Simulation summary

## In3Pd2 [P-3m1], Cd incorporated on the In sublattice (6-fold site), 1 in every 18 substituted
MS-PBEl results
remark: doubtful: it includes the strain energy of another functional's geometry
substitution energy E_sub: 0.29 eV

## HfZr2S6 [R-3], sheet, 2 layers
HSE06+D3 results
computed electronic band gap: 1.97 eV